DFT results

crystal; space group; theory; result
NiGa2; Pmm2; r²SCAN; "density 7.53 g/cm³; energy above competing phases 24 meV/atom; cohesive energy 3.79 eV/atom; states at Fermi level 0.31 per eV per atom"
Hf3Sn2S8; Pbam, orthorhombic; r2SCAN+rVV10; bulk modulus 24 GPa
Ag2GeSe2S; Cmc2_1, orthorhombic; HSE06; calculated band gap 1.07 eV
Li4Ta7PoO22; R-3, rhombohedral; r²SCAN; net moment 0.00 μB per atom